First-principles data

Formula	Case	Method	Remark	Energy referenced to nitrogen adsorbed on the surface [eV]
subsurface interstitial N under the Mo(100) surface	1.3 N atoms/nm², most stable site up to 2.15 Å deep	RPBE on rescaled rev-vdW-DF2 geometries	the same calculation in rev-vdW-DF2 missed its lab check on pure metals; run without spin, though it may be magnetic; reference state: run without spin, though it may be magnetic	2.09